DFT results

NiPtO4 (space group P-3m1)
functional: TM
remark: doubtful: the gap is so narrow that the bands may be inverted
hole mass (harmonic mean over directions): 2.489 m_e